At the r²SCAN level, O at an interstitial site in low-density amorphous InGaZnO$_{4}$, ρ = 4.75 g cm⁻³ (at a site where it rests at charge 0 as a peroxide ion, with O bonded to Zn at 1.96 Å, Ga at 2.13 Å, and O bonded to Zn at 2.02 Å, In at 2.16 Å) (remark: a learned potential made the glass; not checked against measurements, and a related check on crystals missed; a single hole may be bound too weakly; one site in one model) shows a transition level below conduction band (0/-1) of 1.12 eV, a transition level below conduction band (-1/-2) of 0.51 eV, a transition level above valence band (0/-1) of 0.46 eV and a transition level above valence band (-1/-2) of 1.08 eV.